Simulation summary

We ran r²SCAN on Ag4Zn5Al2 (space group P2/m, monoclinic) and found that its per-atom electron population of the occupied Ag(4d) states is 9.8, its centroid of the occupied Ag 4d PDOS (EF = 0) is -5.84 eV, its per-atom electron population of the occupied Zn(3d) states is 10, its centroid of the occupied Zn 3d PDOS (EF = 0) is -7.89 eV, its per-atom electron population of the occupied Al(3p) states is 2.8 and its centroid of the occupied Al 3p PDOS (EF = 0) is -4.30 eV.
We ran r²SCAN on TiV2Ga3 (space group Cmmm) and found that its per-atom electron population of the occupied Ga(4p) states is 2.4 and its centroid of the occupied Ga 4p PDOS (EF = 0) is -3.74 eV.
We ran r²SCAN+rVV10 on MgIn4SnSe8 (space group R3m, rhombohedral) and found that its per-atom electron population of the occupied In(5s) states is 1.0, its centroid of the occupied In 5s PDOS (EF = 0) is -6.96 eV, its per-atom electron population of the occupied In(5p) states is 1.6, its per-atom electron population of the occupied Sn(5s) states is 1.8, its centroid of the occupied Sn 5s PDOS (EF = 0) is -5.76 eV and its per-atom electron population of the occupied Sn(5p) states is 1.8.
When DyRhBi (space group P-62m, hexagonal) is calculated with r²SCAN, the per-atom electron population of the occupied Dy(5d) states is 2.1, the centroid of the occupied Dy 5d PDOS (EF = 0) is -2.67 eV, the per-atom electron population of the occupied Rh(4d) states is 8.5, the centroid of the occupied Rh 4d PDOS (EF = 0) is -2.42 eV, the per-atom electron population of the occupied Bi(6s) states is 1.6 and the centroid of the occupied Bi 6s PDOS (EF = 0) is -11.73 eV.